First-principles data

TiP2 in P4/nmm
functional: PBEsol, fully quasi-harmonic
mean linear thermal expansion coefficient at 300 K (full QHA, PBEsol): 10.5 ppm/°C

PdBr2 in P2_1/c, gap: HSE06, wavelength: 589, thickness: 500
functional: r2SCAN with independent particles and HSE06's gap, at long wavelengths
index of refraction n(λ → ∞) at the independent-particle level: 2.99
long-wavelength birefringence in the independent-particle approximation: 0.549

Pd3H2 in P-3m1
functional: r²SCAN
ΔHf: -0.06 eV per atom

Ni3InAs in P-6m2
functional: PBEsol, quasi-harmonic to first order
direction-averaged linear CTE at 300 K from PBEsol: 14.5 ppm/°C
PBEsol mean coefficient of linear thermal expansion (CLTE) between 300 and 1000 K: 15.3 ppm/°C
average Grüneisen parameter at 300 K (PBEsol): 2.25
PBEsol thermal pressure coefficient at 300 K: 6.42 MPa/K

SrAs in P-6m2
functional: r2SCAN+rVV10
theoretical density: 4.40 g/cm^3
decomposition energy ΔEd (compound minus competing phases): 31 meV per atom
cohesive energy: 3.77 eV per atom

LiBaP in P63/mmc
functional: r2SCAN+rVV10
minimum optical phonon frequency at q = 0: 64 1/cm
max. Gamma-point phonon frequency (incl. LO/TO splitting): 397 1/cm
average frequency ω_avg of the polar lattice vibrations: 126 1/cm

Tl2BaTe2O8 in R-3m
functional: PBE
largest principal effective mass of holes: 5.93 m₀
hole DOS mass: 10.71 m₀
vertical energy spacing from the valence band edge to the next band below: 0.08 eV
closest approach in energy of the top valence band to the next lower band around the VBM: 0.00 eV

NbSi2P4H in P6_3/mmc
functional: r²SCAN
ε_inf: 10.69